{"compound": "Re6CoPd", "space_group": "P-6m2", "method": "r2SCAN", "mean Bader charge (Re) [e]": 0.11, "mean Bader charge (Co) [e]": -0.11, "mean Bader charge (Pd) [e]": -0.57}
{"compound": "C₁₁H₁₀Cl₂N₂", "space_group": "Cc", "method": "r2SCAN+rVV10", "mean Bader charge (C) [e]": 0.19, "mean Bader charge (H) [e]": 0.11, "mean Bader charge (N) [e]": -1.31, "mean Bader charge (Cl) [e]": -0.29}
{"compound": "CaMgAgGa", "space_group": "F-43m", "method": "r2SCAN", "mean Bader charge (Ca) [e]": 1.30, "mean Bader charge (Mg) [e]": 1.46, "mean Bader charge (Ag) [e]": -1.28, "mean Bader charge (Ga) [e]": -1.48}
{"compound": "Zr₂MoRu₅B₂", "space_group": "P4/mbm", "method": "r2SCAN", "mean Bader charge (Zr) [e]": 1.71, "mean Bader charge (Mo) [e]": 0.67, "mean Bader charge (Ru) [e]": -0.67, "mean Bader charge (B) [e]": -0.38}
{"compound": "CaPt₂B", "space_group": "P6₂22", "method": "r2SCAN", "mean Bader charge (Ca) [e]": 1.44, "mean Bader charge (Pt) [e]": -0.87, "mean Bader charge (B) [e]": 0.30}
{"compound": "RuGe", "space_group": "Pnma", "method": "r2SCAN", "mean Bader charge (Ru) [e]": -0.26, "mean Bader charge (Ge) [e]": 0.26}
{"compound": "Hf3ZrO8", "space_group": "P-1", "method": "r2SCAN", "mean Bader charge (Hf) [e]": 2.73, "mean Bader charge (Zr) [e]": 2.69, "mean Bader charge (O) [e]": -1.36}
{"compound": "Ba₃Sr₂Au₃", "space_group": "Cm", "method": "r2SCAN", "mean Bader charge (Ba) [e]": 1.05, "mean Bader charge (Sr) [e]": 1.07, "mean Bader charge (Au) [e]": -1.77}
{"compound": "Hf₄Fe₂Ga₅", "space_group": "P2/m", "method": "r2SCAN", "mean Bader charge (Hf) [e]": 1.37, "mean Bader charge (Fe) [e]": -1.14, "mean Bader charge (Ga) [e]": -0.64}
{"compound": "Ba₂LaPt", "space_group": "P4/nmm", "method": "r2SCAN", "mean Bader charge (Ba) [e]": 0.23, "mean Bader charge (La) [e]": 1.39, "mean Bader charge (Pt) [e]": -1.79}
{"compound": "Zr₄ZnSi", "space_group": "P4/mcc", "method": "r2SCAN", "mean Bader charge (Zr) [e]": 0.75, "mean Bader charge (Zn) [e]": -1.31, "mean Bader charge (Si) [e]": -1.68}
{"compound": "Y₃NiIr₂Al₃", "space_group": "P-62m", "method": "r2SCAN", "mean Bader charge (Y) [e]": 1.65, "mean Bader charge (Ni) [e]": -2.75, "mean Bader charge (Ir) [e]": -2.77, "mean Bader charge (Al) [e]": 1.11}